{"compound": "tetragonal MgPtRh2", "space_group": "P4/mmm, #123", "system": "Pd-on-Rh substitution, 1/16 substitution", "method": "MS1", "electronic DOS in a window of about ±0.4 eV centered on the Fermi energy [states/eV per atom]": 0.730}